First-principles data

formula & space group & case & functional & remark & substitutional energy [eV] \\
\hline
Ga2AgSe4 & #111 & Cu atom occupying an Ag lattice site, 1/4 substitution & DFT (PBEsol) & - & -0.2 \\
Cu3AsS4 & P-43m & P substituting for Cu, 1 in 12 & rev-vdW-DF2 & doubtful: it includes the strain energy of another functional's geometry & 0.9 \\
Ni4La2GeSb3 & #115 & Bi atom occupying a Sb lattice site (4-fold site), 1/12 substitution & DFT (PBEsol) & - & 0.9 \\
C40 CrSi2 & - & Fe atom occupying a Si lattice site, 1/18 substitution & MACE-MPA-0 (machine-learned potential) & - & 0.5 \\
Sc3SiC & #221 & Ge atom occupying a Si lattice site, 1/8 substitution & r2SCAN meta-GGA & - & -0.4 \\
Zr6C5O & #12 & B atom occupying a C lattice site (site 1 of 3), 1/20 substitution & HSE06 hybrid DFT & - & 1.1 \\
SiO2 & #40 & H atom occupying an O lattice site (site 1 of 3), 1/32 substitution & MACE-MPA-0 (machine-learned potential) & - & 5.4 \\
HgCdTe2 & #156 & Zn atom occupying a Hg lattice site (site 2 of 2), 1/8 substitution & DFT (PBEsol) & - & -0.4 \\
Sb4Te3 & R-3m & Se substituting for Te (3-fold site), 1 in 12 & r2SCAN+D3(BJ) & - & -0.2 \\
Zn2Si2P3As & #5 & Ge atom occupying an As lattice site, 1/4 substitution & DFT (PBEsol) & doubtful & 1.3 \\
TiNi2Al & Fm-3m & Pb substituting for Al, 1 in 8 & DFT (PBEsol) & - & 1.9 \\
tetragonal HfSrO3 & #140 & Au atom occupying a Hf lattice site, 1/8 substitution & DFT (PBEsol) & doubtful & 11.5 \\